Calculated properties

Within r²SCAN, KS (P63/mmc) (started as NiAs type) is found to have a density of states within about 0.2 eV of the Fermi level of 1.166 states/eV per atom, a mean Fermi velocity of 2.717 10⁵ m/s and an energy relative to the P-62m structure of 641.6 meV/atom.
CoNi4 (I4/m) was studied in r²SCAN, where its density of states within about 0.2 eV of the Fermi level equals 1.158 states/eV per atom, its spin polarisation near the Fermi level equals -76.27 %, its largest spin moment on one atom equals 1.995 μB and its orbital moment of the most magnetic element equals 0.076 μB.